DFT results

| compound | symmetry | system | theory | electron affinity χ [eV] |
|---|---|---|---|---|
| LaZnPO | P4/nmm | (100) surface, 8.0 Å film | r²SCAN | 2.43 |
| K2LiGaAs2(110) slab | Cmce | 4.8 Å thick | r²SCAN+rVV10+SOC | 1.94 |
| Li2PbGeSe4 | I-42m | (100) surface, 6.8 Å film | r²SCAN | 4.24 |
| AlIn2Se3 | P1 | sheet, 2 layers | vdW-DF-C09 | 4.07 |